Formula & Symmetry & Method & Result \\
\hline
RhIr5Al6 & Cmmm & DFT (r2SCAN) & Drude plasma energy ħΩ_p 4.25 eV; root mean square (RMS) electron velocity on the Fermi surface 6.66 ×10⁵ m/s; ρ·λ 23.0 ×10⁻¹⁶ Ω m²; ħω_p,min 4.15 eV; largest principal value of ω_p 4.36 eV; resistivity–mean free path product along the best axis 21.7 ×10⁻¹⁶ Ω m² \\
Sc₅Zr₅Sn₆ & Amm2, orthorhombic & DFT (r2SCAN) & Fermi-level density of states g(E_F) in the presence of SOC 0.46 per eV per atom \\
Cu₁₂Ge₃Si & P4/mmm, tetragonal & DFT (r2SCAN) & ⟨V_Bader⟩(Cu) 11.4 Å^3; ⟨V_Bader⟩(Ge) 14.9 Å^3; ⟨V_Bader⟩(Si) 13.4 Å^3 \\
Er₂Au₂In & P4/mbm, tetragonal & DFT (r2SCAN) & Er 5d projected DOS at the Fermi level (states/eV per Er atom) 0.77; Au 5d projected DOS at the Fermi level (states/eV per Au atom) 0.066; In 5s projected DOS at the Fermi level (states/eV per In atom) 0.037; In 5p projected DOS at the Fermi level (states/eV per In atom) 0.42 \\
Y2NbRh3 & R-3m & DFT (r2SCAN) & enthalpy of formation -0.76 eV/atom \\
FeSeO4 & Pmn21 & r²SCAN+U & K/μ 2.09; longitudinal wave speed c_L 5.30 km s⁻¹; sound velocity v_T (shear mode) 2.86 km s⁻¹; Debye velocity 3.20 km s⁻¹; θ_D 413 K; theoretical minimum κ_L 1.2 W/mK \\
CsPuF₅ & C2/c, monoclinic & r²SCAN+U & Cs 5p electron count per atom (filled states) 6.0; occupied Cs 5p band center relative to the valence band maximum -5.81 eV; Pu 6d electron count per atom (filled states) 1.1; occupied Pu 6d band center relative to the valence band maximum -3.72 eV; Pu 5f electron count per atom (filled states) 4.6; occupied Pu 5f band center relative to the valence band maximum -1.22 eV \\
Ta4CoZn & P4/mcc & DFT (r2SCAN) & cell volume per atom 16.0 A^3/atom \\
CsMgFe₂I₈ & P1, triclinic & r²SCAN+U+rVV10 & ⟨V_Bader⟩(Cs) 42.1 Å^3; ⟨V_Bader⟩(Mg) 6.7 Å^3; ⟨V_Bader⟩(Fe) 15.1 Å^3; ⟨V_Bader⟩(I) 48.4 Å^3 \\
Sc3Al & Pm-3m & DFT (r2SCAN) & bulk modulus 65 GPa \\
Ho₃Ru₄Si₁₂ & Cmce, orthorhombic & DFT (r2SCAN) & ⟨V_Bader⟩(Ho) 15.0 Å^3; ⟨V_Bader⟩(Ru) 18.8 Å^3; ⟨V_Bader⟩(Si) 15.0 Å^3 \\
Tl₃Bi₂InSe₆ & C2/m, monoclinic & r²SCAN+rVV10 & V_zz at the Bi nucleus 1.10 ×10²¹ V/m²; quadrupole asymmetry parameter for bismuth 0.51; magnitude of the Bi quadrupole coupling constant 11.2 MHz; highest pure quadrupole resonance frequency of bismuth 1.83 MHz; V_zz at the In nucleus 1.82 ×10²¹ V/m²; quadrupole asymmetry parameter for indium 0.35 \\
Y3Co4Ni2 & P-6m2 & DFT (r2SCAN) & cell volume per atom 17.5 A^3/atom \\
C₁₀H₁₀N₄O & Cc, monoclinic & r²SCAN+rVV10 & average Bader charge of C 0.24 e; average Bader charge of H 0.16 e; average Bader charge of O -0.63 e; average Bader charge of N -0.85 e \\
AcAg₂BS₄ & I222, orthorhombic & hybrid DFT (HSE06) & theoretical E_gap 1.53 eV \\
CsPu(SO₄)₂ & R3̄, rhombohedral & r²SCAN+U & cell volume per atom 17.3 A^3/atom \\